DFT results

DFT (PBEsol) predicts that YScAlN₃ in #156 has a cell volume per atom of 11.2 Å^3/atom.
r²SCAN+D3(BJ) gives a (001) slab of BaSeS₃ in #11 (6.8 Å film) an EA of 3.58 eV.
DFT (PBEsol) gives Li₄BaN₂ in #141 a Debye temperature (elastic) of 356.3 K.
PET-OMat-S (machine-learned potential) gives a (100) slab of TiNiGe₂ in #31 (9.8 Å film) a surface energy γ of 1.10 J/m2.
DFT (PBEsol) gives ilmenite-type LiNbO₃ in #148 (remark: doubtful) an electron effective mass m* of 2.10 mₑ.
HSEsol predicts that N substituting for O (site 3 of 3) in Ruddlesden–Popper Sr3V2O7 in I4/mmm (14.3% N) (remark: doubtful: the k-mesh, or the interpolation on it, may be too coarse) has a net spin magnetic moment per cell of 0.249 Bohr magnetons and a maximum site-projected spin moment of 0.174 Bohr magnetons.
r2SCAN meta-GGA predicts that a (11-20) slab of MnZn₄Se₅ in #160 (6.1 Å film) has a calculated bandgap energy of 1.50 eV.
DFT (PBEsol) gives ordered SnSe₀.₂₅S₀.₇₅ in #221 a ρ of 5.554 g/cm³, a ⟨dNN⟩ of 2.896 Å, a lattice parameter a of 5.792 Å, a Se–neighbour distance averaged over the 6 closest atoms of 2.896 Å and a S–neighbour distance averaged over the 6 closest atoms of 2.896 Å.
In experiments on TiS2 (P-3m1), the formation enthalpy is -97.3 kcal/mol, or -1.41 eV/atom (α, 298 K). PET-MAD-S 1.6 (machine-learned potential) gives TiS₂ in #164 (remark: doubtful: it includes the strain energy of another functional's geometry) an E_f of -1.51 eV per atom.
r2SCAN meta-GGA gives a (010) slab of BaPd₂SbBi in #25 (12.2 Å film) a work function Φ of 3.76 eV.
DFT (PBE) gives the (010) surface of Sc2TiSiO7 in Cm (4.4 Å film) a calculated minimum direct band gap of 3.163 eV.
PBE+D3(BJ) gives a sheet of TaS₂ in #166 (5 layers) a ⟨dNN⟩ of 2.468 Å, a thickness d from the bottommost to the topmost atom of 26.84 Å and an avg. interlayer spacing of 5.937 Å.